Simulation summary

[transition-state theory on rev-vdW-DF2//r2SCAN+rVV10 (no better than guessing on published processes)] pristine W(110) against a methylated amorphous SiO2 model of SiOCH bearing 2.8 Si-CH3 and 1.4 OH groups per nm², initial uptake of bis(ethylcyclopentadienyl)ruthenium after the inhibitor acetylacetone (enol) (100 Pa; a full layer wherever it stays), precursor pressure at the surface 10 Pa (remark: this method missed its lab check on sticking probabilities; first steps on ideal surfaces, not a film's selectivity; one patch of a glass that a learned potential made; the limits are for a further step that takes 1 s or no time; the slab may have a lower form; this approach missed its lab check on selectivity; uptake on SiOCH may be too high; uptake on W(110) may be too high): lower bound on the base-10 logarithm of the uptake rate on W(110) relative to SiOCH at 150 °C = 0.2, upper limit of the common logarithm of the uptake rate on W(110) divided by that on SiOCH, 150 °C = 3.2